Calculations on monoclinic Na₂Ni₃P₂O₁₀H₂ (C2/m) with r2SCAN+U yield an elastic constant C11 of 173 GPa, an elastic constant C12 of 47.7 GPa, an elastic constant C13 of 60.1 GPa, an elastic constant C22 of 177 GPa, an elastic constant C23 of 63.1 GPa and an elastic constant C33 of 180 GPa.
With DFT (r2SCAN), we obtain for monoclinic Al₄La₃Si₂ (C2/m) an elastic constant C44 of 63.4 GPa, an elastic constant C55 of 48.7 GPa, an elastic constant C66 of 63.1 GPa, an elastic constant C15 of -20.1 GPa, an elastic constant C25 of -2.8 GPa and an elastic constant C35 of -15.5 GPa.
With DFT (r2SCAN), we obtain for orthorhombic Sr₃Ba₅ (Pmm2) an elastic constant C44 of 6.0 GPa, an elastic constant C55 of 5.5 GPa and an elastic constant C66 of 6.0 GPa.
With r2SCAN+U, we obtain for monoclinic Mn₆O₇F₅ (Cm) an elastic constant C44 of 59.5 GPa, an elastic constant C55 of 76.0 GPa, an elastic constant C66 of 46.4 GPa, an elastic constant C15 of 38.7 GPa, an elastic constant C25 of 48.5 GPa and an elastic constant C35 of 59.3 GPa.
With DFT (r2SCAN), we obtain for TiAl3-type TlPd₃ (I4/mmm) an elastic constant C11 of 193 GPa, an elastic constant C12 of 114 GPa, an elastic constant C13 of 140 GPa, an elastic constant C33 of 176 GPa, an elastic constant C44 of 67.0 GPa and an elastic constant C66 of 44.2 GPa.
Calculations on triclinic C₁₂H₈FN₃ (P-1) with r2SCAN+rVV10 yield an elastic constant C24 of -1.2 GPa, an elastic constant C25 of -1.0 GPa, an elastic constant C26 of -0.8 GPa, an elastic constant C34 of 2.3 GPa, an elastic constant C35 of -4.5 GPa and an elastic constant C36 of -0.4 GPa.
With r2SCAN+rVV10, we obtain for monoclinic La₆P₅S (C2/m) an elastic constant C11 of 141 GPa, an elastic constant C12 of 42.6 GPa, an elastic constant C13 of 56.6 GPa, an elastic constant C22 of 141 GPa, an elastic constant C23 of 56.7 GPa and an elastic constant C33 of 127 GPa.
With DFT (r2SCAN), we obtain for orthorhombic Ni₅LaP₂ (Immm) an elastic constant C11 of 243 GPa, an elastic constant C12 of 98.7 GPa, an elastic constant C13 of 112 GPa, an elastic constant C22 of 326 GPa, an elastic constant C23 of 72.0 GPa and an elastic constant C33 of 260 GPa.
Calculations on orthorhombic CoBaOS (Cmcm) with DFT (r2SCAN) yield an elastic constant C44 of 27.8 GPa, an elastic constant C55 of 28.5 GPa and an elastic constant C66 of 57.6 GPa.
Calculations on triclinic C₁₂H₁₁BrO₄ (P-1) with r2SCAN+rVV10 yield an elastic constant C24 of 4.6 GPa, an elastic constant C25 of -0.6 GPa, an elastic constant C26 of -3.8 GPa, an elastic constant C34 of 0.9 GPa, an elastic constant C35 of 2.9 GPa and an elastic constant C36 of 1.7 GPa.
Calculations on tetragonal InTa₂Ti₂ (I4/mmm) with DFT (r2SCAN) yield an elastic constant C11 of 211 GPa, an elastic constant C12 of 103 GPa, an elastic constant C13 of 106 GPa, an elastic constant C33 of 183 GPa, an elastic constant C44 of 91.4 GPa and an elastic constant C66 of 81.2 GPa.
With DFT (r2SCAN), we obtain for monoclinic Sc₆AsP₂Se₃ (C2/m) an elastic constant C11 of 195 GPa, an elastic constant C12 of 36.2 GPa, an elastic constant C13 of 40.7 GPa, an elastic constant C22 of 173 GPa, an elastic constant C23 of 68.4 GPa and an elastic constant C33 of 166 GPa.